Computed values

Crystal & Space group & Case & Method & Remark & Result \\
\hline
bare Al(111) & - & C atom (bonded to 3 H and N; C-N 1.45 Å; one of 4 alike) of intact adsorbed Sn(NMe2)4, coverage 0.91 per nm² & PBEsol ΔSCF on r2SCAN+rVV10 geometries & not checked against measurements; partly dissociated, with a bond stretched by over 18%; at best metastable, as a reacted form is lower; the hole is probably overscreened in this small cell; a charge-transfer final state, so the main line may lie higher & work-function-corrected C 1s binding energy shift (adsorbate-free surface Φ added) from C bonded to 3 H and N in tetrakis(dimethylamido)tin(IV) vapour -1.13 eV \\
Si(100)-(2×1), with one NH2 and one H on each dimer, and every NH2 on the same side of the row & - & C atom (bonded to 3 H and Ga; one of 3 alike) of intact adsorbed GaMe3, coverage 0.85 per nm² & HSE06 ΔSCF on r2SCAN+rVV10 geometries & not checked against measurements & C 1s CLS (ref.: C bonded to 3 H and Ga in GaMe3 gas) -2.18 eV \\
C & Fd-3m & S on C's site next to a vacancy of C, charge 0, atom: C with 4 C at 1.54 to 1.57 Å, 3.1 Å from the defect & PBEsol ΔSCF on r2SCAN geometries & such values missed their lab check; one k-point can split like atoms by about 0.3 eV & C 1s core-level binding energy shift from the defect-free crystal 0.13 eV \\
SiO2/4H-SiC(11-20) & - & C atom (bonded to 3 Si at 1.77 to 1.78 Å; 2.1 Å from the defect's centre; 5.5 Å into the 4H-SiC from the interface) at a Si vacancy (charge -3; spin moment 1 μB; 3.8 Å into the 4H-SiC from the interface) in a stack & PBEsol ΔSCF on HSE06 geometries & atoms' shifts narrowly missed their lab check; one small model of the interface; the mean of any spin-split line & EB(C 1s) − ⟨EB⟩(C 1s inside defect-free 4H-SiC) -2.87 eV \\
amorphous SiO2 surface at a coverage of 4.1 OH per nm² & - & C atom (in a molecule with no bond to the surface; bonded to 3 H and C; one of 2 alike) of intact adsorbed iPrOH, coverage 0.69 per nm² & r2SCAN ΔSCF on r2SCAN+rVV10 geometries & not checked against measurements; one small patch, and a learned potential made the glass; the surface is metastable, as it has a lower form & carbon 1s binding-energy shift relative to gas-phase (CH3)2CHOH C bonded to 3 H and C, averaged over 2 such atoms -0.52 eV; initial-state part of the C 1s shift (relative to C bonded to 3 H and C in gaseous iPrOH, a mean over 2 such atoms) 0.32 eV; final-state (screening) part of the C 1s shift (relative to C bonded to 3 H and C in gaseous iPrOH, a mean over 2 such atoms) -0.84 eV \\
Pt(111) (clean surface) & - & C atom (bonded to H, N and C, and to Pt of the surface; one of 2 alike) of intact adsorbed pyridine, coverage 0.94 per nm² & PBEsol ΔSCF on r2SCAN+rVV10 geometries & not checked against measurements & core-level C 1s binding-energy shift (relative to C bonded to H, N and C in gaseous pyridine, after adding the adsorbate-free surface's work function) -0.57 eV \\
HfO2(-111) (monoclinic, clean surface) & - & C atom (in CH3Cl2Si; bonded to 3 H and Si) of reacted SiMeCl3 (split into CH3Cl2Si (on Hf and O) and Cl (on Hf)), coverage 0.76 per nm² & HSE06 ΔSCF on r2SCAN+rVV10 geometries & not checked against measurements; other products may be lower & core-level C 1s binding-energy shift (relative to C bonded to 3 H and Si in gaseous SiMeCl3) -0.73 eV \\
AlN(10-10) surface with every topmost Al capped by one NH2 and every topmost N by one H & - & C atom (in C3H10AlN2O; bonded to H, O and 2 C) of the adsorbed product of the step N-AlMe(OiPr)* + N2H4 → N-Al(OiPr)(NHNH2)* + CH4 (earlier: AlMe2(OiPr) monomer binds at N-H and loses Me as CH4), coverage 1.08 per nm² & r2SCAN ΔSCF on r2SCAN+rVV10 geometries & not checked against measurements; the product may have lower forms & EB(C 1s) − EB(C 1s of C bonded to H, O and 2 C in gaseous AlMe2(OiPr)) -0.99 eV; initial-state part of the C 1s shift (relative to C bonded to H, O and 2 C in gaseous AlMe2(OiPr)) 0.07 eV; screening (final-state) part of the C 1s binding-energy shift vs. C bonded to H, O and 2 C in gas-phase dimethylaluminum isopropoxide -1.06 eV \\
clean Ge(100)-p(2×2) surface with asymmetric dimers & - & C atom (in CH3In; bonded to 3 H and In) of the adsorbed product of the step InMe2* → InMe* + Me* (earlier: InMe3 dissociates at its bond to Me), coverage 0.78 per nm² & HSE06 ΔSCF on r2SCAN+rVV10 geometries & not checked against measurements; the product may have lower forms & C 1s core-level shift relative to C bonded to 3 H and In in gas-phase InMe3 -1.15 eV \\
bare cubic TaN(100), distorted & - & C atom (bonded to 2 F and C, and to Ta of the surface; C-F 1.38 to 1.42 Å, C-C 1.53 Å, C-surface Ta 2.27 Å) of intact adsorbed hexafluorobutadiene, coverage 0.65 per nm² & r2SCAN ΔSCF on r2SCAN+rVV10 geometries & not checked against measurements; the thin slab distorts; the surface is metastable, as it has a lower form; the slab is probably too thin, so it may be 0.4 eV off; at best metastable, as a reacted form is lower & EB(C 1s) + Φ(adsorbate-free surface) − EB(C 1s, C bonded to 2 F and C in C4F6 gas) -4.57 eV; initial-state term of ΔEB(C 1s) relative to C bonded to 2 F and C in gaseous C4F6 (adsorbate-free work function φ added to the surface EB) -2.18 eV; final-state contribution ΔE_final to the C 1s BE shift from C bonded to 2 F and C in gaseous C4F6 (vacuum-referenced by adding the adsorbate-free surface's work function) -2.39 eV \\
monoclinic ZrO2(-111) hydroxylated to 4.5 bridged OH groups/nm² & - & C atom (in C9H24N3Zr; bonded to 3 H and N; one of 3 alike) of the adsorbed product of the step O-H* + Zr(NEtMe)4 → O-Zr(NEtMe)3* + HNEtMe, coverage 0.75 per nm² & PBEsol ΔSCF on r2SCAN+rVV10 geometries & not checked against measurements; the product may have lower forms & C 1s BE shift relative to the average over 4 C atoms with 3 H and one N neighbor in free Zr(NEtMe)4 molecules -0.85 eV \\
H-covered Ru(0001) (θ = 1 ML, fcc sites) & - & C atom (bonded to 3 H and C; one of 6 alike) of intact adsorbed SiH2(NHtBu)2, coverage 0.63 per nm² & RPBE ΔSCF on r2SCAN+rVV10 geometries & not checked against measurements; at best metastable, as a reacted form is lower; the hole is probably overscreened in this small cell; a charge-transfer final state, so the main line may lie higher & core-level C 1s binding-energy shift (relative to C bonded to 3 H and C in gaseous SiH2(NHtBu)2, after adding the adsorbate-free surface's work function) -0.23 eV \\
hydroxylated α-Al2O3(0001), with 15.3 bridging OH per nm² & - & C atom (in CH3In; bonded to 3 H and In) of the adsorbed product of the step O-H* + O-InMe2* → (O)2InMe* + CH4 (earlier: InMe3 binds at O-H and loses Me as CH4), coverage 0.73 per nm² & HSE06 ΔSCF on r2SCAN+rVV10 geometries & not checked against measurements; the product may have lower forms & C 1s core-level shift relative to C bonded to 3 H and In in gas-phase InMe3 -0.77 eV \\
Mo(110) (clean surface) & - & C atom (bonded to H, 2 C and Ru, and to Mo of the surface; C-C 1.44 to 1.49 Å, C-Ru 2.18 Å, C-surface Mo 2.46 Å) of intact adsorbed (benzene)(1,3-cyclohexadiene)ruthenium, coverage 0.89 per nm² & PBEsol ΔSCF on r2SCAN+rVV10 geometries & not checked against measurements; partly dissociated, with a bond stretched by over 18% & core-level C 1s binding-energy shift (relative to C bonded to H, 2 C and Ru in gaseous Ru(C6H6)(chd), 1.42, 1.43 and 2.13 Å from its heavy neighbours, after adding the adsorbate-free surface's work function) -0.36 eV \\
bare β-Si3N4(0001) & - & C atom (in C8H19N2Si; bonded to N and 3 C; one of 2 alike) of reacted SiH2(NHtBu)2 (split into C8H19N2Si (on N and Si), H (on Si) and 2 × H (on N)), coverage 0.67 per nm² & PBEsol ΔSCF on r2SCAN+rVV10 geometries & not checked against measurements; the surface is metastable, as it has a lower form; other products may be lower & core-level C 1s binding-energy shift (relative to C bonded to N and 3 C in gaseous SiH2(NHtBu)2) 0.10 eV \\
m-phase HfO2(001) contacted on both sides by Ti3AlC(001) & - & C atom (bonded to 6 Ti at 2.03 to 2.16 Å; 4.1 Å from the defect's centre; 2.0 Å into the electrode from the electrode's outer plane) at N on C's site (2.1 Å into the electrode from the electrode's outer plane) in a stack & r2SCAN ΔSCF & atoms' shifts narrowly missed their lab check; one small model of the interface; the stack's own moments are left out & C 1s CLS vs. the same atom with the defect absent 0.02 eV \\
pristine wurtzite ZnO(10-10) & - & C atom (in C2H6In; bonded to 3 H and In; one of 2 alike) of the adsorbed product of the step InMe3 → InMe2* + Me*, coverage 0.75 per nm² & PBEsol ΔSCF on r2SCAN+rVV10 geometries & not checked against measurements; the product may have lower forms & C 1s core-level shift relative to C bonded to 3 H and In in gas-phase InMe3 -0.37 eV \\
gaseous difluoromethane (CH2F2) & - & C atom (bonded to 2 H and 2 F), isolated molecule & all-electron r2SCAN ΔSCF on r2SCAN+rVV10 geometries & - & C 1s CLS relative to C coordinated to 4 H in an isolated CH4 molecule 5.43 eV \\
Ir(111) surface with a 1/4 ML (2×2) oxygen overlayer in fcc hollow sites & - & C atom (bonded to N and 3 C) of intact adsorbed tBuNH2, coverage 0.98 per nm² & RPBE ΔSCF on r2SCAN+rVV10 geometries & not checked against measurements & core-level C 1s binding-energy shift (relative to C bonded to N and 3 C in gaseous tBuNH2, after adding the adsorbate-free surface's work function) -0.06 eV \\
Ta(110) (clean surface) & - & C atom (bonded to H and 2 C, and to 2 Ta of the surface) of intact adsorbed acetylacetone (enol), coverage 0.81 per nm² & r2SCAN ΔSCF on r2SCAN+rVV10 geometries & not checked against measurements & core-level C 1s binding-energy shift (relative to C bonded to H and 2 C in gaseous Hacac, after adding the adsorbate-free surface's work function) -1.03 eV; initial-state part of the C 1s shift (relative to C bonded to H and 2 C in gaseous Hacac, after adding the adsorbate-free surface's work function) 2.02 eV; final-state (screening) part of the C 1s shift (relative to C bonded to H and 2 C in gaseous Hacac, after adding the adsorbate-free surface's work function) -3.05 eV \\
gaseous 2,2,2-trifluoroethanol (CF3CH2OH) & - & C atom (bonded to 3 F and C), isolated molecule & CCSD(T) with a fixed core hole on r2SCAN+rVV10 geometries & - & C 1s CLS relative to C coordinated to 4 H in an isolated CH4 molecule 7.82 eV \\
hydroxylated anatase TiO2(001), with 4.7 terminal OH per nm² & - & C atom (in C2H3O2; bonded to 3 H and C) of the adsorbed product of the step OH* + AcOH → OAc* + H2O, coverage 0.78 per nm² & PBEsol ΔSCF on r2SCAN+rVV10 geometries & not checked against measurements; the real surface's full reconstruction is left out; the product may have lower forms & C 1s core-level shift with respect to C bound to 3 H and another C in gaseous AcOH -1.12 eV \\
4H-silicon carbide & - & nearest-neighbor Mg_Si–As_Si pair, 4H polytype, charge -1, on the Si site with 4 C at 1.88 to 1.89 Å, atom: C with 2 Si at 1.83 to 1.84 Å, 1 As at 1.85 Å and 1 Mg at 2.09 Å, 1.8 Å from the defect & PBEsol ΔSCF on r2SCAN geometries & such values missed their lab check & carbon 1s core-electron binding energy minus its value at the same site in the defect-free lattice -0.76 eV; C 1s XPS chemical shift vs. the mean of all carbon sites in the defect-free crystal -0.79 eV \\
clean TiN(100) slab & - & C atom (in CH3Cl2Si; bonded to 3 H and Si) of reacted SiMeCl3 (split into CH3Cl2Si (on Ti) and Cl (on Ti)), coverage 0.86 per nm² & PBEsol ΔSCF on r2SCAN+rVV10 geometries & not checked against measurements; other products may be lower; the hole is probably overscreened in this small cell; a charge-transfer final state, so the main line may lie higher & core-level C 1s binding-energy shift (relative to C bonded to 3 H and Si in gaseous SiMeCl3, after adding the adsorbate-free surface's work function) -3.50 eV \\
β-Ga2O3 & C2/m & C on O's site next to Hf on Ga's site, charge -1, on the Ga site with 6 O at 1.94 to 2.08 Å and the O site with 4 Ga at 1.87 to 2.08 Å, atom: C with 3 Ga at 1.86 to 1.97 Å and 1 Hf at 2.10 Å, part of the defect & HSE06 ΔSCF on r2SCAN geometries & such values missed their lab check & C 1s BE shift referenced to the C_i defect with charge +4 -12.28 eV \\
amorphous Ta2O5 surface at a coverage of 4.7 OH per nm² & - & C atom (in C8H20N2OTa; bonded to 2 H, N and C; C-N 1.47 Å, C-C 1.52 Å) of the adsorbed product of the step O-Ta(NtBu)(NEt2)2* + H2O → O-Ta(NtBu)(NEt2)(OH)* + HNEt2 (earlier: Ta(NtBu)(NEt2)3 binds at O-H and loses NEt2 as HNEt2), coverage 0.79 per nm² & r2SCAN ΔSCF on r2SCAN+rVV10 geometries & not checked against measurements; one small patch, and a learned potential made the glass; the surface is metastable, as it has a lower form; the product may have lower forms & core-level C 1s binding-energy shift (relative to C bonded to 2 H, N and C in gaseous Ta(NtBu)(NEt2)3, a mean over 6 such atoms) -0.04 eV; initial-state part of the C 1s shift (relative to C bonded to 2 H, N and C in gaseous Ta(NtBu)(NEt2)3, a mean over 6 such atoms) 0.73 eV; final-state (screening) part of the C 1s shift (relative to C bonded to 2 H, N and C in gaseous Ta(NtBu)(NEt2)3, a mean over 6 such atoms) -0.77 eV \\
clean RuAl(110) slab & - & C atom (bonded to O and Co, and to Ru of the surface; one of 2 alike) of intact adsorbed dicobalt hexacarbonyl tert-butylacetylene, coverage 1.00 per nm² & RPBE ΔSCF on r2SCAN+rVV10 geometries & not checked against measurements; partly dissociated, with a bond stretched by over 18%; at best metastable, as a reacted form is lower & core-level C 1s binding-energy shift (relative to C bonded to O and Co in gaseous CCTBA, a mean over 6 such atoms, after adding the adsorbate-free surface's work function) -3.14 eV \\
amorphous Si2N2O with surface densities of 1.7 NH2, 3.4 OH and 3.4 NH per nm² & - & C atom (in C2HF3O2; bonded to 3 F and C) of reacted CF3COOH (inserted into a surface Si-N bond), coverage 0.85 per nm² & HSE06 ΔSCF on r2SCAN+rVV10 geometries & not checked against measurements; one small patch, and a learned potential made the glass; the surface is metastable, as it has a lower form; other products may be lower & C 1s core-level shift with respect to C bound to 3 F and another C in gaseous CF3COOH -1.87 eV \\
clean C54-TiSi2(001) & - & C atom (bonded to 3 H and C; one of 2 alike) of intact adsorbed iPrOH, coverage 0.64 per nm² & RPBE ΔSCF on r2SCAN+rVV10 geometries & not checked against measurements; the thin slab distorts; the surface is metastable, as it has a lower form; the hole is probably overscreened in this small cell & core-level C 1s binding-energy shift (relative to C bonded to 3 H and C in gaseous iPrOH, a mean over 2 such atoms, after adding the adsorbate-free surface's work function) -0.83 eV \\
clean NiAl(110) slab & - & C atom (bonded to H and 2 C, and to Ni of the surface) of adsorbed MgCp2 (with a ligand detached from its metal), coverage 1.08 per nm² & PBEsol ΔSCF on r2SCAN+rVV10 geometries & not checked against measurements; partly dissociated, with a bond stretched by over 18% & core-level C 1s binding-energy shift (relative to C bonded to H, 2 C and Mg in gaseous MgCp2, after adding the adsorbate-free surface's work function) -1.13 eV \\